formula	case	theory	remark	net Si gain per ALD cycle at a substrate temperature of 100 °C [atoms/nm²]	net Ti gain per ALD cycle at a substrate temperature of 100 °C [atoms/nm²]
thermal ALD of Ti5Si3 on Si/Ti-terminated Ti5Si3(0001) from Ti(CH3)Cl3, then SiH3N(CH3)2	doses: 10 Pa for 2 s then 100 Pa for 10 s, with 5 s purges	a mean-field microkinetic model on rev-vdW-DF2 (worse than guessing on published processes)	this model missed its lab check; growth from the precursor alone may be false; the model has no sink for the precursor's carbon, so any that stays limits growth; saturation is unsure, as dense layers rebuild the surface; no growth of Ti5Si3, with solid TiC favoured; that may be false, as this functional puts deposition too far uphill	0.00	0.00